DFT results

intermediate of the gas-phase silylation Pt(CH3)2(cod) + SiHCl3 → Pt(SiCl3)(CH3)(cod) + CH4, singlet, whose only reacting bonds are the old Pt-C and the new Pt-Si; cod: 1,5-cyclooctadiene
functional: PW6B95-D3(BJ)//ωB97X-D3(BJ)
remark: not checked against measurements
enthalpy relative to the separated reactants at 298 K: -15.3 kJ mol⁻¹

CH<sub>3</sub>CHOH adsorbed on the Mo(110) surface precovered with 2.9 × 10^14 (CH<sub>3</sub>)<sub>3</sub>CN/cm², 1.75 nm² cell
functional: RPBE//rev-vdW-DF2
remark: the same calculation in rev-vdW-DF2 missed its lab check on clean surfaces
ΔE<sub>f</sub> (vs. CH<sub>4</sub>(g), H<sub>2</sub>O(g), H<sub>2</sub>(g)): 3.14 eV

α-cristobalite SiO2(101) with 4.9 single silanols per nm², O atom (in C9H17N2O3Zr; bonded to C and O; accepting an H bond from O; one of 2 alike) of the adsorbed product of the step O-Zr(C5H5)(NMe2)2* + O3 → O-Zr(NMe2)2(C5H5O3)* (earlier: ZrCp(NMe2)3 binds at O-H and loses NMe2 as HNMe2), coverage 0.61 per nm²
functional: PBEsol ΔSCF on r²SCAN+rVV10 geometries
remark: its lab check passed, but had no case like this; the product may have lower forms; less sure, as electrons probably drifted into a level that the hole pulls down
O 1s BE (vs. E<sub>vac</sub> of the adsorbate-free surface, one-point calibration to experiment): 539.31 eV
ΔE<sub>B</sub>(O 1s) relative to the substrate line: 1.37 eV

V-doped ZnO (P63mc, 2.78% of Zn sites substituted, 1.2×10²¹ cm⁻³), periodic array of neutral dopants, at the undoped r2SCAN lattice, no spin-orbit coupling
functional: HSE06 on r²SCAN geometries
remark: this method missed its lab check
band-filling shift of the absorption edge for as many electrons in the rigid bands of the dopant-free host: 1.320 eV
rigid-band conductivity effective mass of the pure host at the same free-electron density: 0.447 m_0
rigid-band unscreened plasma energy of the pristine host at equal electron density: 1.90 eV

TiSi2 [P6222], cleavage on the (0001) plane, C40 structure, cut between atomic planes 2.19 Å apart, with Ti and Si outermost on both sides
functional: RPBE on rescaled r²SCAN geometries
remark: not checked against measurements
work of cleavage into two relaxed (1×1) surfaces: 3.27 J/m²
sum of the unrelaxed surface energies of the two cleavage faces (γ<sub>1</sub> + γ<sub>2</sub>): 3.33 J/m²
critical stress σ<sub>c</sub> for rigid cleavage, estimated at the r²SCAN peak-stress opening: 28.9 GPa

Ge, As–vacancy pair (E center) (As<sub>Ge</sub>–V<sub>Ge</sub>), at the measured lattice, charge 0, spin 1/2, about Cs symmetry, nucleus: Ge with 4 Ge at 2.44 to 2.47 Å, 4.19 Å from the atom with the most spin, mean of 2 alike
functional: DD-PBE0 on HSE06 geometries
remark: probably depends on the cell's size; sensitive to the k-mesh
spin-up minus spin-down electron count in the atom's Voronoi cell: 0.034 electrons

bare Al(111) slab, surface Al atom (bonded to 4 Al, and to C of the adsorbate; 0.4 Å above the adsorbate-free surface's top heavy atom; one of 2 alike) beside the adsorbed product of the step Et* → CH2=CH2* + H* (earlier: Et is adsorbed alone), coverage 0.91 per nm²
functional: PBEsol ΔSCF on r²SCAN+rVV10 geometries
remark: its lab check passed, but had no case like this; the product may have lower forms
Al 2p3/2 BE (vs. E<sub>F</sub>, one-point calibration to experiment): 72.66 eV
ΔE<sub>B</sub>(Al 2p3/2) relative to the substrate line: 0.02 eV

restructured a-Si<sub>3</sub>N<sub>4</sub> with NH<sub>2</sub> and NH, one impact of a neutral 25 eV Cl atom, incident along the normal, on a line that passes 1.12 Å from N 4.2 Å below the top and 0.41 Å from Si 5.2 Å below the top, slab at 0 K
functional: r²SCAN molecular dynamics
remark: one trajectory, not a mean; a learned potential made the glass
kinetic energy of the retained atoms at the end of the 556 fs run: 3.48 eV
potential energy change at the end of the simulation (556 fs): 3.86 eV
final energy loss to the surrounding solid through damping after 556 fs: 17.99 eV

Ti [P6<sub>3</sub>/mmc], Cl interstitial migration
functional: r2SCAN
remark: not checked against measurements
E<sub>m</sub> (3D diffusion, without ZPE): 1.57 eV
zero-point-corrected energy barrier to three-dimensional migration: 1.55 eV

Mn diffusion along the coincidence interface of Cu(001) with TiN(001), matched at 13:9 surface cells, rotated by 33.7°, TiN strained by 1.5% and 1.5%
functional: r2SCAN
remark: this method missed its lab check; an idealized interface
relative energy of substitutional Mn, referenced to the most stable Mn state there: 0.00 eV
E(Mn_Cu + V_Cu pair) − E(most stable Mn state there): 0.25 eV
energy difference between the Mn interstitial or interstitialcy and the most stable state of Mn there: 0.44 eV

2×1-reconstructed Si(001), otherwise H-terminated, reaction In(CH3)3(g) → In(CH3)2* + CH3* (dissociative adsorption) at neighbouring atoms of two dimers in one row (bare Si and bare Si), 2.36 nm² cell
functional: HSE06-D3(BJ)//r²SCAN+rVV10
remark: not checked against measurements
reaction energy from separated reactants to product: -3.43 eV

7.5 F/nm² adsorbed on the initially bare 4H-SiC (11-20) surface, reaction F(g) → F(surface), 1.07 nm² cell
functional: HSE06//r²SCAN+rVV10
remark: r2SCAN+rVV10 missed its lab check on metals
mean reaction energy between zero coverage and this coverage: -5.27 eV

Si–Ge bond-breaking reaction in the etching of SiGe by aqueous HF<sub>2</sub>⁻ with NH<sub>4</sub>⁺, modeled by the Si(OH)<sub>3</sub>-GeH<sub>3</sub> cluster, 3 further explicit waters, etchant at 1 mol/L, its parts already together, associative path
functional: ωB97M-V/SMD//B3LYP-D4
remark: this method missed its lab check; ωB97M-V's barriers for Ge and SiGe are far above those from measured etch rates
gas-phase electronic component of the free-energy barrier at 25 °C: -34.0 kJ mol⁻¹
implicit solvation contribution to the free energy barrier at 25 °C: 8.4 kJ mol⁻¹
ZPE correction to the activation free energy at 25 °C: 12.1 kJ mol⁻¹
thermal enthalpy part of the Gibbs energy barrier at 25 °C: -2.0 kJ mol⁻¹
contribution of the entropy of activation to ΔG‡ at 25 °C (−TΔS‡): 57.0 kJ mol⁻¹

AlAs [F-43m], interstitial Cu at the Al core of the 30° Shockley partial, Burgers vector 1/6⟨112⟩, line along ⟨110⟩, glide plane (111), core structure: glide set, with its core atoms paired along the line, one defect per 16.1 Å of line
functional: HSE06 on r²SCAN geometries
remark: the same calculation in r2SCAN missed its lab check in Si; includes the potential of a charged line, which depends on the cell
defect–dislocation interaction energy, attraction counted as positive, Fermi energy 0.86 eV above the valence band edge: 0.44 eV
defect–dislocation interaction energy, attraction counted as positive, Fermi energy 1.83 eV above the valence band edge: 0.44 eV

Ni3Sn4 [C2/m]
functional: TASK
remark: not checked against measurements
Sharvin conductance per unit area through the (001) plane: 0.488 ×10¹⁵ S/m²
Sharvin conductance per unit area through the (100) plane: 0.411 ×10¹⁵ S/m²
Sharvin conductance per unit area through the (010) plane: 0.627 ×10¹⁵ S/m²
Sharvin conductance per unit area through the (110) plane: 0.607 ×10¹⁵ S/m²
Sharvin conductance per unit area through the (101) plane: 0.430 ×10¹⁵ S/m²
Sharvin conductance per unit area through the (011) plane: 0.606 ×10¹⁵ S/m²

amorphous Ga-Zn oxide (Ga:Zn = 1:5), Ga atom (neighbours O at 1.84, 1.86 and 1.87 Å; H at 1.62 Å; nearest metal Zn at 3.04 Å; 1.62 Å from the defect) at an O vacancy holding one H (charge -1; as H on metal; the missing O was bonded to 2 Ga and 1 Zn; nearest metals Ga at 1.6 Å, Zn at 2.0 Å, Ga at 2.9 Å, Zn at 3.0 Å and Zn at 3.3 Å)
functional: LAK ΔSCF on r²SCAN geometries
remark: not checked against measurements; a learned potential made the glass; metals trap two of the electrons, and in HSE06 such forms are almost never as stable as charge +1; without the cell's charged background, about 0.2 eV higher per unit of positive charge
core-electron binding energy shift ΔCEBE of Ga 2p from the Ga mean in the defect-free film: 0.47 eV

LaF3(0001), reaction La(acnac)3* → La vacancy + La(acnac)3(g) (acnac = 4-iminopent-2-en-2-olate) at a top La atom (originally bonded to 9 F), 1.33 nm² cell
functional: r²SCAN+rVV10
remark: not checked against measurements; a state may be metastable; crowded by its periodic images
energy to desorb the etch product: 4.68 eV

Mo(N(CH<sub>3</sub>)<sub>2</sub>)4 + Al(CH<sub>3</sub>)<sub>3</sub> → Mo(N(CH<sub>3</sub>)<sub>2</sub>)3(CH<sub>3</sub>) + Al(N(CH<sub>3</sub>)<sub>2</sub>)(CH<sub>3</sub>)<sub>2</sub> (gas phase)
functional: r²SCAN-D4//ωB97X-D3(BJ)
remark: not checked against measurements; a ground state's spin is unsure
298 K reaction enthalpy: 5.2 kJ mol⁻¹

aluminum nitride AlN, S-vacancy pair (S<sub>N</sub>–V<sub>N</sub>), in its lowest form at each charge
functional: HSE06
remark: not checked against measurements
trace of the relaxation volume tensor for q = +1, E<sub>F</sub> at the VBM: 11.9 Å^3
relaxation volume for q = +1, E<sub>F</sub> at the CBM: 18.9 Å^3
dE_f/dε_∥ ((001) biaxial strain, tension positive, charge state +1, E<sub>F</sub> = E<sub>VBM</sub>): -117 meV/%
rate of change of the formation energy with uniaxial-stress tensile strain along [100], q = +1, Fermi energy at the valence band edge, lowest value over orientations: -80 meV/%
upper limit over orientations of the formation energy vs. tensile strain slope, uniaxial stress along [100], charge +1, Fermi energy at the valence band edge: -4 meV/%

CH<sub>3</sub>O adsorbate on the Ir(211) slab with a pre-existing adlayer of 1.6 Cp rings/nm², 1.82 nm² cell
functional: RPBE//rev-vdW-DF2
remark: the same calculation in rev-vdW-DF2 missed its lab check on clean surfaces
ΔE<sub>f</sub> (vs. CH<sub>4</sub>(g), H<sub>2</sub>O(g), H<sub>2</sub>(g)): 1.15 eV

the aqueous cleavage of the Hf-N bond of Hf(OH)3-NH2 (a cluster model of the oxidised surface of a nitride of Hf) by water, 3 further explicit waters, in pure water, hydrolysis
functional: ωB97M-V/SMD//B3LYP-D4
remark: this method missed its lab check; includes the metal's uptake of water; the metal may hold too few waters
reactant complex (RC) electronic energy relative to infinitely separated reactants: -178.4 kJ mol⁻¹
electronic barrier to Hf–N bond scission measured from the separated reactants: -137.9 kJ mol⁻¹
electronic energy of the post-reactive complex measured from the reactants at infinite separation: -170.6 kJ mol⁻¹

excess Re atom in non-crystalline Ru<sub>80</sub>P<sub>20</sub>, relaxed from the largest voids, mean over sites
functional: r2SCAN
remark: a learned potential made the glass
Bader charge of Re at its equilibrium site: 0.46 e
V<sub>Bader</sub>(Re) at the energy minimum: 13.8 Å^3
Re magnetic moment at the energy minimum: 0 Bohr magnetons
nearest-neighbour distance from Re at its equilibrium position: 2.44 Å

ZnSnO<sub>3</sub> in the amorphous state, reaction Sn-O + HF → Sn-F + H-O of one molecule with one Sn-O bond, at one 2.05 Å bond picked for a low transition state, with the attacked Sn bonded to 6 O, and the leaving O to 3 Sn at angles of 109° and 144° to the bond
functional: PBE0-D3(BJ) on r²SCAN+rVV10 geometries
remark: a learned potential made the glass; the attacked bond doesn't fully break
calculated supercell bandgap at the Γ point in the transition state: 3.13 eV
calculated cell bandgap at the Γ point after the reaction: 3.12 eV

Si<sub>0.5</sub>Ge<sub>0.5</sub>(100) (2×1), H-capped on every dimer atom, with 4.9 nm⁻² of the H exchanged for Cl, recoil ejection of SiCl from the surface, kick along the outward normal to the group SiCl as a whole, which has 3 Si-Ge bonds to the surface and whose Si lies 2.03 Å below the highest atom, 1.22 nm² cell at 0 K, one trajectory after a recoil of 7.965 eV
functional: r²SCAN molecular dynamics
Δz of SiCl at 120.3 fs: 3.52 Å
Δz of SiCl at 148.9 fs: 4.02 Å
Δz of SiCl at 181.9 fs: 4.52 Å